Calculated properties

trigonal AlIn2As2Sb (space group P3m1), (11-20) slab, 6.5 Å film by hybrid DFT (HSE06) -> ionization energy 5.32 eV
tetragonal magnesium zinc oxide (MgZnO2) (space group I4_1/amd), (001) slab, 6.4 Å film by PBE0@PBE -> EA 2.49 eV
Ta2NbN3 (space group P3) by DFT (r2SCAN) -> lattice constant a 5.210 Å, c-axis lattice parameter 5.815 Å
TaW2Mo (space group Cmm2), (010) surface, 11.3 Å film by DFT (r2SCAN) (remark: doubtful: it includes the strain energy of another functional's geometry) -> γ_surf 3.12 J/m²
monoclinic Cr2Nb2CN (space group P2_1/m), neutral H interstitial defect (H_i), 24-atom cell by DFT (r2SCAN) -> maximum host-atom displacement 0.083 Å
tetragonal lanthanum nickel tin silicide (LaNi2SnSi) (space group I4mm), (100) slab, 8.5 Å film by MACE-MPA-0 (machine-learned potential) -> γ_surf 1.11 J/m²
monoclinic tungsten molybdenum oxide (WMoO6) (space group Pm), neutral O vacancy defect (VO) (site 6 of 6), 32-atom cell by DFT (LDA) (remark: doubtful) -> total spin magnetic moment of the cell 0.222 Bohr magnetons, largest local spin magnetic moment μ_spin 0.041 Bohr magnetons
C (space group Fd-3m), (110) surface, 16.4 Å film, hydrogen-capped by rSCAN -> ionization energy 3.07 eV
PbSbAsO6 (space group P312), (11-20) surface, 10.4 Å film by DFT-PBE -> γ_surf 0.72 J/m²
CsNbO3 (space group Pm-3m) by DFT (LDA) -> bulk modulus B0 197 GPa
GaAlSbBi (space group R3m), Se substituting for Sb, 1 in 7 by MACE-MPA-0+D3(BJ) (machine-learned potential) -> substitution energy -0.44 eV
tetragonal Ag7Au5In2Sn2 intermetallic (space group I-42m) by revPBE (remark: doubtful: it includes the strain energy of another functional's geometry) -> mixing energy relative to Ag6InSn and Au6InSn in the P4/mmm structure -34.21 meV atom⁻¹
O1-cobalt(IV) oxide, sheet, 1 layer by rev-vdW-DF2 -> cleavage energy Ecl 0.36 J/m²
B1 aluminium nitride, (110) slab, 10.0 Å film by BLYP -> ionization energy 4.33 eV; vs observed: AlN (P63mc): ionisation energy 9.5 eV (air-exposed epitaxial film, unchanged after sputter and anneal, synchrotron ARUPS)
orthorhombic cobalt ruthenium nickel silicide (CoRu2Ni2Si10) (space group Imm2) by DFT-PBE -> electronic density of states near the Fermi level (within about 0.4 eV) 0.372 states/eV per atom, mixing energy relative to Co3Ni2Si10 and Ru3Ni2Si10 in the Immm structure 3.376 meV atom⁻¹
beta-GaAlO3 by DFT-PBEsol -> mixing energy relative to Al2O3 and Ga2O3 in the C2/m structure -15.53 meV atom⁻¹
cubic Sr4Bi3 intermetallic (space group I-43d), neutral Sr vacancy defect (VSr), 28-atom cell, Sr-rich by PET-OMat-S (machine-learned potential) -> defect formation enthalpy ΔHf 2.92 eV
HfZrO4 (space group Pmmn) by PBE0@PBE -> calculated band gap 6.97 eV
trigonal AlSb (aluminium antimonide) (space group P3m1), Ge incorporated on the Al sublattice (GeAl), 1 in 18 by PET-OMat-S (machine-learned potential) -> substitution energy 0.84 eV
Te (space group Pm-3m), (001) surface, 6.4 Å film by DFT (LDA) (remark: doubtful: it includes the strain energy of another functional's geometry) -> γ_surf 0.40 J/m²
monoclinic Al3GaPAs3 (space group Cm), (010) slab, 8.0 Å film by HSE06@PBE -> EA 3.90 eV
NiCu6 (space group C2/m), (100) surface, 8.3 Å film by EAM (force field) -> γ_surf 2.22 J/m²
rhombohedral hafnium zirconium nitride (Hf3Zr2N5) (space group R-3m), neutral N vacancy defect (VN) (next to 6 Hf), 30-atom cell by DFT (r2SCAN) -> electronic density of states near the Fermi level (within about 0.4 eV) 0.309 states/eV per atom
beta-trisilicon tetranitride (space group P6_3/m), Ge incorporated on the N sublattice (GeN) (site 1 of 2), 1 in 16 by mBJ (remark: doubtful) -> total spin magnetic moment of the cell 0.500 Bohr magnetons, largest local spin magnetic moment μ_spin 0.204 Bohr magnetons